[r2SCAN+U] V₂O₃F (space group #63), 600 K: median heat-carrier MFP = 15 nm, median speed of heat-carrying phonons = 3.8 km/s, median τph (heat carriers) = 3.7 ps
[r²SCAN] ε-Cu₁₅Si₄, 300 K: median heat-carrier MFP = 11 nm, median speed of heat-carrying phonons = 2.2 km/s, median τph (heat carriers) = 4.6 ps
[r2SCAN+rVV10] MgCdSeS (space group #156), 300 K: median heat-carrier MFP = 33 nm, median speed of heat-carrying phonons = 2.1 km/s, median τph (heat carriers) = 18 ps
[r2SCAN+rVV10] CrGeSe₃ (space group #148), 600 K: median heat-carrier MFP = 62 nm, median speed of heat-carrying phonons = 2.6 km/s, median τph (heat carriers) = 19 ps
[r2SCAN+rVV10] IrSF (space group #160), 600 K: median heat-carrier MFP = 40 nm, median speed of heat-carrying phonons = 2.9 km/s, median τph (heat carriers) = 13 ps
[r²SCAN] cuspidine (Ca₄Si₂O₇F₂), 300 K: median heat-carrier MFP = 9.4 nm, median speed of heat-carrying phonons = 3.7 km/s, median τph (heat carriers) = 2.1 ps
[r²SCAN] SrVHTeO₆ (space group #14), 300 K: median heat-carrier MFP = 13 nm, median speed of heat-carrying phonons = 2.2 km/s, median τph (heat carriers) = 6.0 ps
[r²SCAN] Ba₂PrSbO₆ (space group #148), 300 K: median heat-carrier MFP = 1.6 nm, median speed of heat-carrying phonons = 1.9 km/s, median τph (heat carriers) = 0.88 ps
[r2SCAN+U] Cr3(PO4)2 (space group P21/c), at 300 K: median heat-carrier MFP = 38 nm, median speed of heat-carrying phonons = 3.1 km/s, median τph (heat carriers) = 9.1 ps
[r²SCAN] Al4GeS7 (space group Pmn21), at 300 K: median heat-carrier MFP = 1.5 nm, median speed of heat-carrying phonons = 1.4 km/s, median τph (heat carriers) = 1.1 ps
[r²SCAN] LiSrBO₃ (space group #14), 600 K: median heat-carrier MFP = 11 nm, median speed of heat-carrying phonons = 2.9 km/s, median τph (heat carriers) = 3.2 ps
[r²SCAN] BiPdSbO₆ (space group #163), 300 K: median heat-carrier MFP = 27 nm, median speed of heat-carrying phonons = 2.3 km/s, median τph (heat carriers) = 13 ps
[r²SCAN] Cs₂Li₂TiO₄ (space group #2), 300 K: median heat-carrier MFP = 15 nm, median speed of heat-carrying phonons = 2.0 km/s, median τph (heat carriers) = 7.1 ps
[r²SCAN] Pd₂In₂O₇ (space group #227), 600 K: median heat-carrier MFP = 67 nm, median speed of heat-carrying phonons = 3.5 km/s, median τph (heat carriers) = 12 ps
[r²SCAN] LaZrO2N (space group Pnma), at 600 K: median heat-carrier MFP = 7.7 nm, median speed of heat-carrying phonons = 3.0 km/s, median τph (heat carriers) = 2.9 ps
[r²SCAN] BaSc₂(P₂O₇)₂ (space group #2), 300 K: median heat-carrier MFP = 7.6 nm, median speed of heat-carrying phonons = 2.5 km/s, median τph (heat carriers) = 3.6 ps
[r²SCAN] Cu₃FeS₄ (space group #215), 300 K: median heat-carrier MFP = 120 nm, median speed of heat-carrying phonons = 2.1 km/s, median τph (heat carriers) = 61 ps
[r²SCAN] Ho₂Sn₂O₇ pyrochlore, 300 K: median heat-carrier MFP = 57 nm, median speed of heat-carrying phonons = 3.4 km/s, median τph (heat carriers) = 11 ps
[r2SCAN+U] CaNi₂O₄ (space group #13), 600 K: median heat-carrier MFP = 16 nm, median speed of heat-carrying phonons = 4.1 km/s, median τph (heat carriers) = 3.6 ps
[r²SCAN] R-Nb2O5 (space group C2/m), at 300 K: median heat-carrier MFP = 22 nm, median speed of heat-carrying phonons = 3.3 km/s, median τph (heat carriers) = 6.1 ps
[r²SCAN] MgSnN₂ (space group #33), 300 K: median heat-carrier MFP = 400 nm, median speed of heat-carrying phonons = 3.4 km/s, median τph (heat carriers) = 100 ps
[r²SCAN] Sr₃Ga₃Ge₂NbO₁₄ (space group #150), 600 K: median heat-carrier MFP = 4.8 nm, median speed of heat-carrying phonons = 2.5 km/s, median τph (heat carriers) = 1.8 ps
[r²SCAN] BaHo₂CuO₅ (space group #62), 300 K: median heat-carrier MFP = 57 nm, median speed of heat-carrying phonons = 2.6 km/s, median τph (heat carriers) = 18 ps
[r²SCAN] Ho₃CuSiS₇ (space group #173), 300 K: median heat-carrier MFP = 56 nm, median speed of heat-carrying phonons = 2.4 km/s, median τph (heat carriers) = 15 ps